Calculated properties

Formula  Functional  Remark  ΔG<sub>ads</sub> (harmonic approximation, 200 °C, 10 Pa) [eV]  ΔG<sub>ads</sub> (harmonic approximation, 300 °C, 10 Pa) [eV]  ΔG<sub>ads</sub> (harmonic approximation, 400 °C, 10 Pa) [eV]
Al(CH<sub>3</sub>)ClI on the mixed aluminum/scandium-terminated Al<sub>3</sub>Sc (111) surface  r2SCAN+rVV10//rev-vdW-DF2  the same calculation in rev-vdW-DF2 missed its lab check on binding energies; some starts fell apart, so it may be short-lived  -0.80  -0.53  -0.26
SiH<sub>3</sub>OC(CH<sub>3</sub>)(CHC(CH<sub>3</sub>)(O)) on Mo(111)  RPBE//rev-vdW-DF2  the same calculation in rev-vdW-DF2 missed its lab check on binding energies; a lower, chelated state may have been missed  -0.37  -0.05  0.26
HCN adsorbed on Rh(211)  rev-vdW-DF2  this method missed its lab check on binding energies  -0.98  -0.72  -0.46
Rh(CH<sub>2</sub>CHCH<sub>2</sub>)<sub>3</sub> on Si-terminated RhSi(011) in the MnP structure, indexed with b < a < c  r2SCAN+rVV10//rev-vdW-DF2  the same calculation in rev-vdW-DF2 missed its lab check on binding energies  -0.14  0.15  0.43
SiH<sub>2</sub>Br<sub>2</sub> on the Si/Ti-terminated C54 TiSi<sub>2</sub>(131) surface (a < b < c setting)  optB88-vdW//rev-vdW-DF2  the same calculation in rev-vdW-DF2 missed its lab check on binding energies; an adsorbate has partly split; some starts fell apart, so it may be short-lived  -0.73  -0.47  -0.22
IrF6 adsorbed on Al/Ir-terminated IrAl(110)  rev-vdW-DF2  this method missed its lab check on binding energies; the surface itself rearranges; some starts fell apart, so it may be short-lived  -2.90  -2.64  -2.38
C<sub>2</sub>H<sub>4</sub> on the (111) surface of iridium  optB88-vdW//rev-vdW-DF2  the same calculation in rev-vdW-DF2 missed its lab check on binding energies  -0.10  0.15  0.40
MoOI<sub>3</sub> surface species on an MoSi<sub>2</sub>(112) slab (tetragonal, Si-terminated)  r2SCAN+rVV10//rev-vdW-DF2  the same calculation in rev-vdW-DF2 missed its lab check on binding energies; some starts fell apart, so it may be short-lived  -2.81  -2.50  -2.19